transition-state theory on rev-vdW-DF2//r2SCAN+rVV10 run on (0001) face of ruthenium with atomic oxygen adsorbed in one of every four hcp hollows (2×2 periodicity), reaction [C4H9S]* + MoO2Cl2 → Cl* + [C4H9S]MoO2Cl at a full inhibitor layer of butanethiol (bound by BuSH → C4H9S* + ½ H2; 5.7 per nm²), less one molecule per cell,, surface cell area 1.76 nm², p = 10 Pa (remark: not checked against measurements; from a constrained structure, not a true saddle; the reference layer relaxed to a lower form; the top may be a constrained point on the way into the layer; with estimated vibrations) finished: log10 of the net turnover frequency in s⁻¹ at 250 °C, neglecting competing reactions = -5.3, log10 of the net turnover frequency in s⁻¹ at 400 °C, neglecting competing reactions = -3.0, log10 of the net turnover frequency in s⁻¹ at 550 °C, neglecting competing reactions = -2.0
transition-state theory on HSE06-D3(BJ)//r2SCAN+rVV10 run on amorphous HfO2 with 6.7 OH/nm², reaction Hf(NMe2)4 → HfC8H24N4(H)* (in which the surface's O-H bond parts, with what it took from the surface in brackets; Hf(NMe2)4 = tetrakis(dimethylamido)hafnium) at a full inhibitor layer of octylphosphonic acid (bound by OctPO3H2 + OH* → PC8H17O3* + H* + H2O; 5.0 per nm²), less one molecule per cell,, surface cell area 1.19 nm², p = 10 Pa (remark: not checked against measurements; from a constrained structure, not a true saddle; one patch of a glass that a learned potential made; the final products' energy is unknown; the reference layer relaxed to a lower form; with estimated vibrations) finished: log10 of the net turnover frequency in s⁻¹ at 150 °C, neglecting competing reactions = -44.2, log10 of the net turnover frequency in s⁻¹ at 250 °C, neglecting competing reactions = -36.8, log10 of the net turnover frequency in s⁻¹ at 350 °C, neglecting competing reactions = -31.7
transition-state theory on rev-vdW-DF2//r2SCAN+rVV10 run on amorphous Si3N4 with 4.3 NH2 and 4.3 NH per nm², carrying the product of CoCp(CO)2 → Co(C5H5)(CO)* + CO, reaction Co(C5H5)(CO)* + H2 → Co(C5H5)(CO)(H2) (which leaves the surface, with the co-reactant's H-H bond parted), surface cell area 1.16 nm², p = 10 Pa (remark: not checked against measurements; a lower path may exist; a spin crossing wasn't calculated; a structure isn't fully relaxed; its edge-sharing tetrahedra may be unusually reactive; its electronic state is in doubt; one patch of a glass that a learned potential made; the precursor's own reaction is doubtful; the slab has a lower form) finished: log10 of the net turnover frequency in s⁻¹ at 150 °C, neglecting competing reactions = -8.5, log10 of the net turnover frequency in s⁻¹ at 250 °C, neglecting competing reactions = -6.1, log10 of the net turnover frequency in s⁻¹ at 350 °C, neglecting competing reactions = -4.4, log10 of the net turnover frequency in s⁻¹ at 450 °C, neglecting competing reactions = -3.1
transition-state theory on r2SCAN+rVV10 run on clean TiN(100), reaction [C6H6N]* + Mo(CO)6 → [C6H6N]Mo(CO)5* + CO at a full inhibitor layer of aniline (bound by aniline → C6H6N* + ½ H2; 4.5 per nm²), less one molecule per cell,, surface cell area 1.78 nm², p = 10 Pa (remark: not checked against measurements; its electronic state is in doubt; with estimated vibrations) finished: log10 of the net turnover frequency in s⁻¹ at 150 °C, neglecting competing reactions = -13.0, log10 of the net turnover frequency in s⁻¹ at 250 °C, neglecting competing reactions = -11.0, log10 of the net turnover frequency in s⁻¹ at 350 °C, neglecting competing reactions = -9.7